Simulation summary

Calculations on the reaction C10H23OSi* + H* → C10H24OSi at a full inhibitor layer of (dimethylamino)dimethyl(octyl)silane (bound by SiMe2(nOct)(NMe2) + H* → SiC10H23* + C2H7N; 2.8 per nm²) on amorphous SiO2 with 4.1 OH per nm² (1.45 nm² cell) with ωB97M-V//r2SCAN+rVV10 (remark: r2SCAN+rVV10 missed its lab check on layers' densities and losses; one patch of a glass that a learned potential made; the slab has a lower form) yield a reaction energy with products adsorbed of 1.77 eV, an energy of reaction to the separated products of 3.08 eV and a by-product desorption energy of 1.31 eV.
Calculations on the reaction Hf(MeCp)2Me2 → Hf(MeCp)2Me* + Me* (Hf(MeCp)2Me2 = dimethylbis(methylcyclopentadienyl)hafnium) on bare copper(111) (1.48 nm² supercell) with rev-vdW-DF2//r2SCAN+rVV10 (remark: not checked against measurements) yield a final-state energy with products adsorbed, relative to reactants at infinite separation of -0.62 eV.
Calculations on the reaction Ru(tmm)(CO)3 → Ru(tmm)(CO)2* + CO* (Ru(tmm)(CO)3 = tricarbonyl(trimethylenemethane)ruthenium) at a full inhibitor layer of 1,3-dimethylimidazol-2-ylidene (bound by IMe → C5H7N2* + ½ H2; 3.4 per nm²), less one molecule per cell, on TiN(100) (clean surface) (1.78 nm² supercell) with rev-vdW-DF2//r2SCAN+rVV10 (remark: not checked against measurements; its electronic state is in doubt) yield a final-state energy with products adsorbed, relative to reactants at infinite separation of -0.02 eV.
Calculations on the reaction C3H4F3S* + H* → CF3C2H4SH at a full inhibitor layer of CF3C2H4SH (bound by CF3C2H4SH + OH* → C3H4SF3* + H2O; 3.3 per nm²) on a-HfO<sub>2</sub> (6.7 OH/nm²) (1.19 nm² supercell) with ωB97M-V//r2SCAN+rVV10 (remark: r2SCAN+rVV10 missed its lab check on layers' densities and losses; one patch of a glass that a learned potential made) yield a reaction energy with products adsorbed of 1.08 eV, an energy of reaction to the separated products of 2.47 eV and a by-product desorption energy of 1.38 eV.
With r2SCAN+rVV10, we obtain for the reaction AlEt3 → C6H14Al* + H* (by C-H scission; AlEt3 = triethylaluminium) at a full inhibitor layer of aniline (bound by aniline → C6H6N* + ½ H2; 2.7 per nm²) on bare W(110) (1.48 nm² cell) (remark: not checked against measurements; the inhibitors move aside, over an unknown barrier) a final-state energy with products adsorbed, relative to reactants at infinite separation of -0.96 eV.
Calculations on the reaction [C6H5S]* + HfCp(NMe2)3 → NMe2* + [C6H5S]Hf(C5H5)(NMe2)2* (HfCp(NMe2)3 = (cyclopentadienyl)tris(dimethylamido)hafnium) at a full inhibitor layer of benzenethiol (bound by PhSH → C6H5S* + ½ H2; 1.9 per nm²) on bare ruthenium(0001) (1.57 nm² supercell) with r2SCAN+rVV10 (remark: not checked against measurements) yield a final-state energy with products adsorbed, relative to reactants at infinite separation of -0.02 eV.
Calculations on the reaction SiH3Cl → SiH3* + Cl* (with one of the surface's OH pulled off it and onto the Si in the product's settled form, so that the unit has no bond to the surface) on a-Al<sub>2</sub>O<sub>3</sub> (7.2 OH/nm²) (1.11 nm² supercell) with r2SCAN+rVV10 (remark: not checked against measurements; a product has no bond to the surface, and might desorb; one patch of a glass that a learned potential made; the slab has a lower form) yield an adsorbed-product state energy with respect to the isolated reactants (with annealing of the surface) of -1.07 eV.